Calculated properties

reaction Si(CH3)(N(C(CH3)(NCH3))(CH3))* → Me-amd* + SiCH3* on Co(0001), Me-amd: N,N'-dimethylacetamidinate by rev-vdW-DF2 => r(N···Si) of the scissile bond in the transition structure 2.60 Å, ν‡ (magnitude of the imaginary frequency, fixed slab) 80 1/cm, net Bader charge of the adsorbate at the transition state -0.01 e, ΔZPE‡ (forward) -0.03 eV
elementary step SiH$_3$N(CH$_3$)$_2$* → N(CH$_3$)$_2$* + SiH$_3$* over the Si termination of NbSi$_2$(10$\bar{1}$2) in the presence of preadsorbed chlorine (9.1 atoms/nm²), surface cell area 1.53 nm² by rev-vdW-DF2 (remark: the layer has a lower arrangement that the search missed; the surface itself rearranges; the layer rearranges into a higher form than its reference, and a lower one may exist; the search may have missed a lower arrangement of the layer; may include a further rebuilding of the surface) => r(N···Si) of the scissile bond in the transition structure 2.69 Å, ν‡ (magnitude of the imaginary frequency, fixed slab) 110 1/cm, net Bader charge of the adsorbate at the transition state -0.92 e, ΔZPE‡ (forward) -0.05 eV
the reaction SiH2N(CH3)2* → N(CH3)2* + SiH2* on Ni/Si-terminated NiSi(010) (axes b < a < c) by rev-vdW-DF2 => r(N···Si) of the scissile bond in the transition structure 2.41 Å, ν‡ (magnitude of the imaginary frequency, fixed slab) 154 1/cm, net Bader charge of the adsorbate at the transition state -0.49 e, ΔZPE‡ (forward) -0.04 eV
reaction SiH3N(CH3)2* → N(CH3)2* + SiH3* on Si-terminated CoSi2(111) precovered with 3.4 acac per nm², 1.49 nm² cell, acac: acetylacetonate by rev-vdW-DF2 (remark: the layer has a lower arrangement that the search missed; the surface itself rearranges; counts from the reactant's rearranged layer; the top may be too high, as its layer is in a higher form than the reactant's) => r(N···Si) of the scissile bond in the transition structure 2.27 Å, ν‡ (magnitude of the imaginary frequency, fixed slab) 35 1/cm, net Bader charge of the adsorbate at the transition state -0.69 e, ΔZPE‡ (forward) 0.06 eV